Sn5O2(PO4)2 (P-1), (110) surface, ending in O over Sn, from the bulk band edges
functional: hybrid DFT (HSE06)
valence band maximum below the vacuum level: 5.96 eV